Simulation summary

Crystal, Case, Theory, Remark, Bader charge of Ti (ground state) [e], "Bader charge of Ti (with the core hole, counting its charge) [e]"
"O/TiN(111) (1 ML in bulk-continuation N sites, 1/3 of the O present as OH)", "surface Ti atom (bonded to 2 O and 3 N, and to N of the adsorbate; 1.1 Å below the adsorbate-free surface's top heavy atom; one of 2 alike) beside intact adsorbed NO, adsorbate coverage of 1.08 per nm²", r2SCAN on r2SCAN+rVV10 geometries, an idealized termination; a bond of the surface opens, 1.99, 1.62